DFT results

- Ca9Sc2O12 (P-3m1), (0001) surface: DFT-r2SCAN surface energy γ 1.60 J/m2